{"compound": "tetragonal Ag2CdI4", "space_group": "I-42m", "method": "LDA", "remark": "doubtful: it includes the strain energy of another functional's geometry", "enthalpy of formation [eV atom⁻¹]": -0.6}
{"compound": "HfZrTa4Al2C8", "space_group": "P1", "method": "r2SCAN", "enthalpy of formation [eV atom⁻¹]": -0.6}
{"compound": "Ag2In3", "space_group": "C2/m", "method": "rev-vdW-DF2", "remark": "doubtful: it includes the strain energy of another functional's geometry", "enthalpy of formation [eV atom⁻¹]": 0.0}
{"compound": "SrPuO4", "space_group": "R-3m", "method": "r2SCAN", "remark": "doubtful: it includes the strain energy of another functional's geometry", "enthalpy of formation [eV atom⁻¹]": -3.0}